Simulation summary

Formula	Space group	Case	Method	Result
SnMoHf	I4/mmm	with the lattice vectors of HfNbSn	DFT (r2SCAN)	lowest optical phonon at the zone centre (negative if imaginary) 59.91 cm⁻¹
GaInCu2S4	I-4	-0.75% [110] uniaxial strain	DFT (PBEsol)	lowest optical phonon at the zone centre (negative if imaginary) 75.82 cm⁻¹
AgNi4	R-3m	-	DFT (PBEsol)	lowest optical phonon at the zone centre (negative if imaginary) 66.17 cm⁻¹
C49 TiSi2	Cmcm	-	hybrid DFT (HSE06)	lowest optical phonon at the zone centre (negative if imaginary) 199.0 cm⁻¹
titanium monoaluminide (TiAl)	P-6m2	-	DFT (LDA)	lowest optical phonon at the zone centre (negative if imaginary) 182.3 cm⁻¹
In5P4Sb	I-4m2	(001) in-plane biaxial strain of -3%, no out-of-plane cell relaxation	GFN1-xTB (tight binding)	lowest optical phonon at the zone centre (negative if imaginary) -41.92 cm⁻¹
PtIrGeSi	Pmc21	-	MACE-MPA-0 (machine-learned potential)	lowest optical phonon at the zone centre (negative if imaginary) 55.52 cm⁻¹
AlCuSiSe4	I-4	-	DFT (PBEsol)	lowest optical phonon at the zone centre (negative if imaginary) 74.98 cm⁻¹; mean electronic relative permittivity 8.402; long-wavelength refractive index (mean over directions) 2.899
Ga5As2Sb3	Imm2	-	PET-OMat-S (machine-learned potential)	lowest optical phonon at the zone centre (negative if imaginary) 46.07 cm⁻¹
Al2GaBAs4	R3m	-	GFN1-xTB (tight binding)	lowest optical phonon at the zone centre (negative if imaginary) 32.41 cm⁻¹
AgRuNb2	P4/mmm	with the lattice vectors of Nb2RuNi	DFT (r2SCAN)	lowest optical phonon at the zone centre (negative if imaginary) 164.5 cm⁻¹
AlTi2HfC4	Pmmm	-	DFT (PBEsol)	lowest optical phonon at the zone centre (negative if imaginary) 188.2 cm⁻¹; electron-phonon coupling constant λ 0.395; electrons' mean free path at 300 K 7.053 nm
Cu4AlTa	F-43m	-	MACE-MPA-0 (machine-learned potential)	lowest optical phonon at the zone centre (negative if imaginary) 61.18 cm⁻¹
VZnAgO4	I-4	(100)-plane biaxial strain: +1.6%	HISS	lowest optical phonon at the zone centre (negative if imaginary) 64.73 cm⁻¹
rhombohedral lanthanum gallium oxide	R-3c	+2.4% [1-100] uniaxial strain	DFT (PBEsol)	lowest optical phonon at the zone centre (negative if imaginary) -26.11 cm⁻¹; mean electronic relative permittivity 5.126; long-wavelength refractive index (mean over directions) 2.264
PdIr2Zr	P4/mmm	-	hybrid DFT (HSE06)	lowest optical phonon at the zone centre (negative if imaginary) 128.7 cm⁻¹
Cu2Al3	P-3m1	+2.4% shear strain between [11-20] and [0001]	hybrid DFT (HSE06)	lowest optical phonon at the zone centre (negative if imaginary) 121.8 cm⁻¹
PtSi4C4Sn	P3m1	+1.5% biaxial strain in the (11-20) plane	DFT (PBEsol)	lowest optical phonon at the zone centre (negative if imaginary) 51.88 cm⁻¹
GaNiFeMn	F-43m	under an applied pressure of 2.5 GPa	DFT (r2SCAN)	lowest optical phonon at the zone centre (negative if imaginary) 223.5 cm⁻¹
ZnPt4La	Cmmm	-	hybrid DFT (HSE06)	lowest optical phonon at the zone centre (negative if imaginary) 59.61 cm⁻¹
WSnSrO6	P312	-	PBE0-1/3	lowest optical phonon at the zone centre (negative if imaginary) 76.61 cm⁻¹
B1 yttrium mononitride	-	shear strain of +1.2% between the [001] and [110] directions	MACE-MPA-0 (machine-learned potential)	lowest optical phonon at the zone centre (negative if imaginary) 196.6 cm⁻¹
Pb3Au6Nb2Ta	Cmmm	-	PET-OMAD-S (machine-learned potential)	lowest optical phonon at the zone centre (negative if imaginary) 27.18 cm⁻¹
AlZn2Y4Mg	R-3m	-	DFT (PBEsol)	lowest optical phonon at the zone centre (negative if imaginary) 80.29 cm⁻¹; resistivity from phonons at 300 K (in the basal plane) 52.15 μΩ cm; resistivity from phonons at 300 K (along c) 64.53 μΩ cm; electron-phonon coupling constant λ 0.491; electrons' mean free path at 300 K 2.840 nm
Hg3Mg2SeTe4	R3m	with the lattice vectors of Mg2Hg3STe4	MACE-MPA-0 (machine-learned potential)	lowest optical phonon at the zone centre (negative if imaginary) 16.84 cm⁻¹
Hf2ZrN	Cmmm	+2.4% uniaxial strain along [010]	DFT (PBEsol)	lowest optical phonon at the zone centre (negative if imaginary) 117.2 cm⁻¹
PtLaSi	I41md	(001) in-plane biaxial strain of -1.5%, no out-of-plane cell relaxation	DFT (r2SCAN)	lowest optical phonon at the zone centre (negative if imaginary) 74.60 cm⁻¹
Ni5Hf	Cmmm	with the lattice vectors of HfPd5	MACE-MPA-0 (machine-learned potential)	lowest optical phonon at the zone centre (negative if imaginary) 56.17 cm⁻¹
SrCuO6I	P312	+1.5% uniaxial strain along [1-100], other dimensions held	DFT (r2SCAN)	lowest optical phonon at the zone centre (negative if imaginary) 120.1 cm⁻¹
Zn2CaBaGe2	P-3m1	-	PET-OMAD-S (machine-learned potential)	lowest optical phonon at the zone centre (negative if imaginary) 66.31 cm⁻¹
In2Ir	Fm-3m	-	AM05+SOC	lowest optical phonon at the zone centre (negative if imaginary) 146.8 cm⁻¹
Pt2SnS4Se2	P3m1	-3% [1-100] uniaxial strain	rVV10	lowest optical phonon at the zone centre (negative if imaginary) 23.19 cm⁻¹